Calculated properties

* Pb3MgCl8 in R-3m, no. 166: r2SCAN+rVV10 theoretical direct band gap 3.67 eV, theoretical band gap with SOC 3.09 eV
* CdZnGa4S8 in P-4, no. 81: r2SCAN theoretical direct band gap 2.80 eV
* Cd2GeSiP4 in I-4: GW (G₀W₀@r2SCAN) theoretical direct band gap 2.20 eV, renormalisation factor Z at the valence-band maximum 0.77, quasiparticle renormalization factor Z at the CBM 0.78, theoretical band gap with SOC 2.15 eV, theoretical SOC-corrected minimum direct gap 2.20 eV
* Ag2S2O7 (silver(I) disulfate) in P-1, no. 2: GW (G₀W₀@r2SCAN) theoretical direct band gap 5.68 eV, renormalisation factor Z at the valence-band maximum 0.80, quasiparticle renormalization factor Z at the CBM 0.85, theoretical band gap with SOC 5.36 eV, theoretical SOC-corrected minimum direct gap 5.61 eV
* Al2CrO5 in C2/c, no. 15: HSE06 theoretical direct band gap 2.21 eV
* CsLiCdP2O7 in Pmc2_1, no. 26: HSE06 theoretical direct band gap 5.67 eV, theoretical band gap with SOC 5.63 eV
* SrPdVO5 in P-1: r2SCAN theoretical direct band gap 0.76 eV
* K3CaCe2O6 in C2/m, no. 12: HSE06 theoretical direct band gap 0.52 eV
* Li5OsO6 in C2/m, no. 12: HSE06 theoretical direct band gap 1.46 eV
* NaLa4AuO8 in Cmmm, no. 65: HSE06 theoretical direct band gap 3.72 eV, theoretical band gap with SOC 3.70 eV, theoretical SOC-corrected minimum direct gap 3.70 eV
* Cu2Ga2Te3S in C2, no. 5: HSE06 theoretical direct band gap 1.48 eV, theoretical band gap with SOC 1.32 eV, theoretical SOC-corrected minimum direct gap 1.32 eV
* CsAgS in Cmcm, no. 63: HSE06 theoretical direct band gap 3.27 eV, theoretical band gap with SOC 2.95 eV
* SrSn4(PO4)6 in R-3, no. 148: r2SCAN theoretical direct band gap 4.62 eV, theoretical band gap with SOC 4.62 eV
* Cs2LiScBr6 in R-3m, no. 166: HSE06 theoretical direct band gap 4.42 eV, theoretical band gap with SOC 4.36 eV
* YScWO6 in P-31c, no. 163: HSE06 theoretical direct band gap 4.84 eV, theoretical band gap with SOC 4.72 eV, theoretical SOC-corrected minimum direct gap 4.72 eV
* Sr7H12Cl2 in P-6, no. 174: HSE06 theoretical direct band gap 5.02 eV, theoretical band gap with SOC 4.94 eV
* Mg3P2 (trimagnesium diphosphide) in P-3m1, no. 164: r2SCAN theoretical direct band gap 2.54 eV [experiment: Mg3P2 (Ia-3): band gap = 1.6 eV (approximate value)]
* Sr6As3N in P2_1/c, no. 14: HSE06 theoretical direct band gap 1.32 eV, theoretical band gap with SOC 1.30 eV
* TlReO2F4 in P-42_1m, no. 113: HSE06 theoretical direct band gap 3.89 eV, theoretical band gap with SOC 3.70 eV, theoretical SOC-corrected minimum direct gap 3.73 eV
* BaLaON in Pmc2_1, no. 26: r2SCAN theoretical direct band gap 1.68 eV
* RhPoAt in C2/m, no. 12: HSE06 theoretical direct band gap 0.79 eV, theoretical band gap with SOC 0.00 eV
* Y2As4O9 in P-1, no. 2: r2SCAN theoretical direct band gap 3.68 eV
* Cs2PbBr3Cl in Immm, no. 71: HSE06 theoretical direct band gap 2.90 eV, theoretical band gap with SOC 2.06 eV, theoretical SOC-corrected minimum direct gap 2.06 eV
* Li2TlPuCl8 in Cmmm: HSE06 theoretical direct band gap 1.85 eV